- bare Ru(0001), F atom (bonded to Ta; F-Ta 1.88 Å) of intact adsorbed TaF5, coverage 0.99 per nm²: r2SCAN ΔSCF on r2SCAN+rVV10 geometries (remark: its lab check passed, but had no case like this; a charge-transfer final state, so the main line may lie higher) F 1s core-level binding energy relative to EF (calibrated against one experimental peak) 684.01 eV
- amorphous SiO2 with 4.1 OH per nm², F atom (bonded to Si of the surface) of reacted WF6 (split into F5W (on O) and F (on Si)), coverage 0.69 per nm²: r2SCAN ΔSCF on r2SCAN+rVV10 geometries (remark: its lab check passed, but had no case like this; one small patch, and a learned potential made the glass; the surface is metastable, as it has a lower form; other products may be lower) F 1s BE (vs. E_vac of the adsorbate-free surface, one-point calibration to experiment) 692.53 eV